silicon carbide (SiC) (space group P6$_{3}$mc, hexagonal) (wurtzite structure, in shear on (0001) along [2-1-10], other stresses relaxed) was studied in HSE06 on r2SCAN geometries (remark: on a coarse k-mesh that may miss the band edges), where its band gap at the r2SCAN maximum stress equals 1.30 eV.

Within HSE06-D3(BJ)//r2SCAN+rVV10, the reaction OH* + AcOH → OAc* + H2O (surface group's replacement) on amorphous InGaZnO$_{4}$ surface with 6.9 OH groups per square nanometer (1.16 nm² cell) (remark: not checked against measurements; one patch of a glass that a learned potential made) is found to have a ΔE$_{ads}$ of the pre-reaction complex (negative when bound) of -1.23 eV, a reaction energy after byproduct desorption, relative to the separated reactants of -0.54 eV, an E$_{rxn}$ at the preferred site among those considered (non-interacting reactants to non-interacting products) of -0.56 eV, a ΔE (separated reactants → adsorbed products, before desorption) of -1.18 eV and an energy cost of releasing the product molecule from the surface into the gas phase of 0.64 eV.